DFT-r2SCAN gives interstitial In in IrO2 (P42/mnm) a q_Bader(In) of 1.85 e, an In magnetic moment of 0 μ_B, a defect relaxation volume of 16.7 Å³, a d_min(In-O) of 2.05 angstrom and a d_min(In-Ir) of 2.49 angstrom. DFT-r2SCAN predicts that an extra In atom in amorphous TiO2 (charge +3, mean over cells' lowest sites) (remark: a learned potential made the glass) has a QTAIM charge of In of 2.01 e and a net spin magnetization of 0.0 μ_B.